DFT results

We ran r²SCAN on η-Ta2N3 and found that its interband contribution to ε_2 at 3 eV is 10 and its interband contribution to ε_2 at 5 eV is 8.2.
We ran r²SCAN on the Ba-In compound BaIn6 [Cmcm] and found that its interband contribution to ε_2 at 3 eV is 13 and its interband contribution to ε_2 at 5 eV is 3.3.
We ran r²SCAN on the Mn-Ni compound MnNi7 [Fm-3m] and found that its interband contribution to ε_2 at 3 eV is 14 and its interband contribution to ε_2 at 5 eV is 4.8.
We ran r²SCAN on the La-Ni-Al compound La2Ni7Al3 [P2/m] and found that its interband contribution to ε_2 at 0.5 eV is 99, its interband contribution to ε_2 at 0.75 eV is 57, its interband contribution to ε_2 at 1 eV is 39, its interband contribution to ε_2 at 1.25 eV is 30, its interband contribution to ε_2 at 1.5 eV is 23 and its interband contribution to ε_2 at 2 eV is 16.
When the Ca-Mg-Ga compound CaMg3Ga2 [C2/m] is calculated with r²SCAN, the interband contribution to ε_2 at 3 eV is 13 and the interband contribution to ε_2 at 5 eV is 3.2.
When YNiGe3 (yttrium nickel germanide) [Cmmm] is calculated with r²SCAN, the interband contribution to ε_2 at 0.5 eV is 32, the interband contribution to ε_2 at 0.75 eV is 27, the interband contribution to ε_2 at 1 eV is 22, the interband contribution to ε_2 at 1.25 eV is 27, the interband contribution to ε_2 at 1.5 eV is 25 and the interband contribution to ε_2 at 2 eV is 21.
When Sc2GeP [Cmcm] is calculated with r²SCAN, the interband contribution to ε_2 at 0.5 eV is 21, the interband contribution to ε_2 at 0.75 eV is 17, the interband contribution to ε_2 at 1 eV is 13, the interband contribution to ε_2 at 1.25 eV is 13, the interband contribution to ε_2 at 1.5 eV is 14 and the interband contribution to ε_2 at 2 eV is 14.
We ran r²SCAN on the W-Ga-Al compound W2Ga2Al7 [C2/m] and found that its interband contribution to ε_2 at 3 eV is 21 and its interband contribution to ε_2 at 5 eV is 18.